Simulation summary

[DFT-r2SCAN] ScRh2Si2 [I4/mmm]: heat of formation = -1.09 eV atom⁻¹
[r2SCAN+rVV10] K3Y3HfSe8 [R-3m]: 3p-projected electron count per K site in the occupied bands = 6.0, DOS-weighted average of E − E_VBM over occupied K 3p states = -13.26 eV, 4d-projected electron count per Y site in the occupied bands = 1.8, 5d-projected electron count per Hf site in the occupied bands = 2.5, 4p-projected electron count per Se site in the occupied bands = 4.8, DOS-weighted average of E − E_VBM over occupied Se 4p states = -1.76 eV
[r2SCAN+rVV10] orthorhombic copper ditelluride (CuTe₂) [Pnnm]: absorptive part of the interband relative permittivity at 3 eV = 7.1, absorptive part of the interband relative permittivity at 5 eV = 8.6
[r2SCAN+rVV10] Cs2MnSiSe4 [Fddd]: energy above hull (E_hull) = 14 meV/atom, cohesive energy E_c = 3.70 eV atom⁻¹, D_calc = 4.14 g/cc